DFT results

## amorphous Co69B26C5
r²SCAN results
remark: a learned potential made the glass
density: 8.044 g/cm³
mean coordination: 11.7
mean bond length: 2.339 Å
formation energy: 0.0536 eV/atom

## amorphous Hf79Ta21 oxide
r²SCAN results
remark: a learned potential made the glass
static dielectric constant: 18.3

## amorphous hafnium silicon zirconium oxide (Si/(Hf+Si+Zr) = 0.08, Zr/(Hf+Si+Zr) = 0.07)
r²SCAN with HSE06's shift results
remark: a learned potential made the glass
computed Tauc gap: 5.46 eV
refractive index at 633 nm: 2.052

## a-Al0.56Y0.25Hf0.13Ta0.06Ox
r²SCAN results
remark: a learned potential made the glass
static dielectric constant: 13.8

## a-Hf0.53Ge0.28Zn0.19Ox
r²SCAN with HSE06's shift results
remark: a learned potential made the glass
computed Tauc gap: 4.99 eV
refractive index at 633 nm: 1.971

## a-HfSiZrOx (Hf:Si:Zr = 54:27:19)
r²SCAN results
remark: a learned potential made the glass
static dielectric constant: 14.0

## a-Ti0.52Nb0.24Ge0.15Ta0.09Ox
r²SCAN+rVV10 results
remark: a learned potential made the glass
density: 4.596 g/cm³
Young's modulus: 98.4 GPa
mean coordination of the cations: 5.46
mean bond length: 1.933 Å
formation energy: -2.91 eV/atom

## amorphous silicon-nitrogen (85 at.% Si and 15 at.% N, 2.402 g/cc)
r²SCAN+rVV10 results
remark: a learned potential made the glass
Young's modulus: 131 GPa
mean bond length: 2.225 Å
formation energy: -0.0247 eV/atom
pressure: -1.0 GPa